First-principles data

With r2SCAN molecular dynamics, we obtain for the Al PKA in AlSb (F-43m, no. 216) (bonded to 4 Sb, 144-atom cell at 0 K, kicked along [0.27 -0.77 1], 48° from pointing at a bonded neighbour, on a line that passes 1.1 Å from the Al atom 4.2 Å ahead) (remark: not checked against measurements) a total formation energy of the relaxed defects left by a recoil of 9.95 eV of 4.65 eV.